Calculated properties

When trigonal Ge₃Sn₂S₃Se₇ [P3m1, No. 156] is calculated with MS0 (remark: doubtful: it includes the strain energy of another functional's geometry), the ΔE_f is -0.17 eV/atom. When rhombohedral lead sesquioxide [R3̄, No. 148] is calculated with r2SCANh, the calculated lowest direct band-gap energy E_dir is 2.454 eV. When cubic BiTlF₆ [Fm3̄m, No. 225] (uniaxially strained by -1.2% along [001]) is calculated with DFT-HSE06, the mean atomic volume is 21.3 Å³/atom. We ran DFT-r2SCAN on ZrW2NbC4 [C2/m] (+2.4% biaxial strain in the (001) plane, other dimensions held) and found that its electronic DOS in a window of about ±0.2 eV centered on the Fermi energy is 0.274 states/eV per atom and its avg. in-plane stress (+ = tension) is 17.16 GPa. We ran DFT-PBEsol on rhombohedral VMn₂GaO₆ [R3, No. 146] (+1.6% biaxial strain in (0001), no Poisson relaxation) and found that its electronic DOS in a window of about ±0.2 eV centered on the Fermi energy is 0.373 states/eV per atom, its spin polarization near E_F is 99.84 %, its maximum spin magnetic moment on a single atom is 3.617 μ_B, its elastic strain energy is 6.423 meV atom⁻¹ and its avg. in-plane stress (+ = tension) is 7.051 GPa. When C7H5N [Pc] is calculated with r2SCAN+D3(BJ), the ΔE_f is 0.15 eV/atom. We ran DFT-r2SCAN on tetragonal SrMgCoGa₂ [P4/mmm, No. 123] ((001)-layered antiferromagnetic order) and found that its total magnetic moment per atom is 0.00 μ_B/atom. We ran DFT-PBEsol on dhcp Co [P63/mmc] (spins alternating (11-20) planes) and found that its ρ is 9.937 g/cc and its avg. NN distance r_NN is 2.404 Å. In the lab, Co (α) shows a density of 8.9 g/cm³ (293 K). We ran DFT-r2SCAN on orthorhombic NbWRuNi₅ [Pmm2, No. 25] ((001) biaxial strain, ε = -2%) and found that its electronic DOS in a window of about ±0.2 eV centered on the Fermi energy is 1.173 states/eV per atom, its elastic strain energy is 9.639 meV atom⁻¹ and its avg. in-plane stress (+ = tension) is -6.385 GPa. We ran DFT-PBEsol on La2TaNbN4O2 [Pm] and found that its static ε_r is 169.3. We ran MACE-MPA-0 (machine-learned potential) on orthorhombic PbMgSn₂S₄ [Cmmm, No. 65] (remark: without LO-TO splitting) and found that its maximum zone-center phonon frequency (no LO-TO splitting) is 260 cm⁻¹. When cubic ZnPd₂Ag [Fm3̄m, No. 225] is calculated with LDA (VWN), the electronic DOS in a window of about ±0.2 eV centered on the Fermi energy is 0.201 states/eV per atom and the Fermi velocity averaged over the Fermi surface is 9.028 10⁵ m/s. When hexagonal YPt₂Zn₃ [P6/mmm, No. 191] is calculated with PET-OMat-S (machine-learned potential), the second-order elastic constant C44 is 43.50 GPa, the Hill-averaged Poisson ratio is 0.324, the longitudinal acoustic velocity (polycrystalline average) is 4.113 km s⁻¹, the transverse sound velocity v_t of the polycrystalline aggregate is 2.099 km s⁻¹ and the θ_D from the mean sound velocity is 269.8 K. We ran PET-OMat-S (machine-learned potential) on EuPd5 [F-43m] and found that its modulus of rigidity (Hill average) is 35.35 GPa, its VRH Young's modulus is 95.77 GPa, its second-order elastic constant C11 is 149.3 GPa, its second-order elastic constant C12 is 89.80 GPa, its second-order elastic constant C44 is 39.66 GPa and its Hill-averaged Poisson ratio is 0.354. We ran DFT-r2SCAN on tetragonal W₄Mo₃ [I4/mmm, No. 139] (uniaxially strained by +2% along [110]) and found that its average Poisson strain is -0.552 %. We ran DFT (LDA) on tetragonal K₂SiBr₆ [I4/m, No. 87] and found that its calculated lowest direct band-gap energy E_dir is 1.629 eV.